monoclinic CrN₇Ti₃Zr₃ (space group #8) | MACE-MPA-0 (machine-learned potential) | V/N 10.7 Å3/atom
MgZn7Te8 (space group Pm) | PBEsol | electron effective mass 0.10 m_0
AuBiTeSe (space group R3m) | PW91 | V/N 27.0 Å3/atom
rhombohedral Br₃CaHg (space group #161) | r²SCAN | formation energy per atom -1.50 eV/atom
monoclinic Al₆AuCuHf₄ (space group #12), +1% (001) biaxial strain, out-of-plane dimension fixed | PET-OMat-S (machine-learned potential) | strain energy 3.157 meV atom⁻¹ | avg. in-plane stress (+ = tension) 2.891 GPa
rhombohedral Cr₂CuScSe₆ (space group #146) | PBEsol | magnetic moment 0.46 μB/atom
tetragonal Ge₂PbSn (space group #115), -1% strain applied along the [001] axis | PBEsol | V/N 29.8 Å3/atom
TiVS4, sheet, on the lattice of HfVS4 | PBE | magnetic moment 0.17 μB/atom
zinc-blende ZnSe (space group F-43m) | PBE+U | calculated VBM–CBM gap 1.39 eV [measured: band gap = 2.7 eV (p-type)]
tetragonal CdHg₂Te₄Zn (space group #111), +1% strain applied along the [001] axis | PBEsol (remark: without LO-TO splitting) | highest optical phonon frequency at Γ 168 cm-1
HgZnSeTe (space group R3m) | RPBE (remark: without LO-TO splitting) | highest optical phonon frequency at Γ 187 cm-1
GaScO3 (space group I4/mcm) | r²SCAN | calculated VBM–CBM gap 0.00 eV
rhombohedral Fe₄NiO₈Zn (space group #160) | LAK | largest atomic spin magnetic moment 4.177 μ_B
tetragonal HfN₂Ta (space group #129) | PBE | V/N 11.3 Å3/atom
trigonal NbS₃SeSn (space group #156) | r2SCAN+rVV10 | density of states within about 0.2 eV of the Fermi energy 0.354 states/eV per atom
rhombohedral ordered Ta₀.₅Nb₀.₅C (space group #166) | PBE | density of states within about 0.2 eV of the Fermi energy 0.349 states/eV per atom | average Fermi velocity 7.308 10⁵ m/s
Ti2P4Te (space group P-6m2) | LDA (remark: doubtful: it includes the strain energy of another functional's geometry) | formation energy per atom 0.07 eV/atom
orthorhombic Mg₃SeTe₂ (space group #44) | CHGNet 0.3.0 (machine-learned potential) | V/N 31.9 Å3/atom
orthorhombic AlAuO₆Ti₂ (space group #25) | LDA+U (remark: doubtful) | electron effective mass 0.85 m_0
tetragonal Fe₂PtRu (space group #123), +1% (001) biaxial strain, out-of-plane dimension fixed | optB88-vdW | density of states within about 0.4 eV of the Fermi energy 1.059 states/eV per atom | largest atomic spin magnetic moment 2.536 μ_B
orthorhombic HfSi₄Ta (space group #22) | PET-OMAD-S (machine-learned potential) (remark: without LO-TO splitting) | highest optical phonon frequency at Γ 392 cm-1
hexagonal ClNbP (space group #187) | PBE+D3(BJ) | length of lattice vector a 3.126 Å | lattice parameter c 12.72 Å | mass density 4.915 g/cm³ | average nearest-neighbour interatomic distance 2.529 Å
clausthalite (PbSe) | mBJ | calculated minimum vertical band gap 1.020 eV [measured: smallest direct gap = 0.29 eV (rocksalt, 300 K, direct)]
SnGe7Si4 (space group Cm), -1.5% biaxial strain in the (010) plane | GFN1-xTB (tight binding) | V/N 23.7 Å3/atom
VNbO4 (space group Cmmm), -0.5% biaxial strain in the (001) plane | PBE | V/N 11.1 Å3/atom
monoclinic GeSi₇TaW₃ (space group #8) | r²SCAN | calculated VBM–CBM gap 0.00 eV
monoclinic Al₂Ga₃InSb₆ (space group #8) | MACE-MPA-0 (machine-learned potential) | formation energy per atom -0.15 eV/atom
rhombohedral ordered PbS₀.₅Se₀.₅ (space group #166), -1% strain applied along the [11̄00] axis | PET-MAD-S 1.6 (machine-learned potential) | strain energy 0.417 meV atom⁻¹ | stress along the uniaxial loading direction (positive for tension) -0.477 GPa
PtNiGeSi (space group Pm), +1% biaxial strain in the (100) plane | PBEsol (remark: doubtful) | strain energy 2.085 meV atom⁻¹
LuGaAl2O6 (space group R3) | LAK (remark: doubtful) | hole effective mass mh* harmonically averaged over directions 3.140 m_0
orthorhombic Mg₂ScTa (space group #25), +1.6% isotropic strain within the (001) plane | PBEsol | first-shell Sc bond distance (max.) 3.200 Å | out-of-plane strain normal to (001) -1.463 %
AgTiV2O6 (space group Cm) | PBEsol | V/N 13.4 Å3/atom